- CaLaPt$_{2}$Zn$_{2}$ (space group No. 164): r²SCAN Re(ε) at 633 nm -8.7, dielectric loss factor ε″ at 633 nm wavelength 14
- Ba2AlWO6 (space group I4/mmm): r²SCAN+U modulus of elasticity in shear 90.6 GPa, Young's modulus E 232 GPa, transverse contraction ratio 0.28, ρ$_{calc}$ 7.67 g/cm³, K 175 GPa, elastic anisotropy (universal index) 0.29
- Fe$_{4}$ScZr (space group No. 216): r²SCAN mean atomic volume 14.7 Å3/atom
- Y3CoIn3Sn2 (space group P-62m): r²SCAN E$_{form}$ -0.59 eV/atom
- MnSi$_{2}$Y (space group No. 11): r²SCAN E$_{form}$ -0.64 eV/atom
- Ga5Al2 (space group C2/c): r²SCAN orbital-resolved DOS at E$_{F}$ for Ga 4s (eV⁻¹ per Ga atom) 0.094, orbital-resolved DOS at E$_{F}$ for Ga 4p (eV⁻¹ per Ga atom) 0.26, orbital-resolved DOS at E$_{F}$ for Al 3p (eV⁻¹ per Al atom) 0.21
- K4PuO5 (space group P-1): r²SCAN hole mass 2° off [111] 14 m_e
- elpasolite CrF$_{6}$H$_{8}$N$_{2}$Na: r²SCAN+U shifted to the HSE06 gap RI (long-wavelength limit) 1.46, electronic part of the relative permittivity (ε$_{el}$) 2.13, refractive index at a wavelength of 589 nm 1.47, Abbe number (ν$_{d}$) 83, energy at which direct absorption first reaches 1 per micrometre 8.51 eV, computed absorption threshold measured from the band-gap energy 2.62 eV
- orthorhombic potassium manganese fluoride (space group No. 62): r²SCAN+U ΔE to next VB (same spin) 0.00 eV
- Na3GaP2 (space group Ibam): r²SCAN closest Ga–P contact distance 2.43 Å, closest Na–P contact distance 2.85 Å
- Ba$_{4}$Br$_{2}$PbTe (space group No. 10): r²SCAN+rVV10 L* value 54, CIELAB a* (+ red, − green) 2, CIELAB yellow-blue coordinate b* 4, chroma C* 4
- K$_{3}$Pr$_{3}$S$_{8}$Zr (space group No. 166): r²SCAN+rVV10 mean atomic volume 28.6 Å3/atom